[PET-OMat-S (machine-learned potential)] ordered AlP0.6As0.4 [Cm, no. 8]: formation energy = -0.57 eV atom⁻¹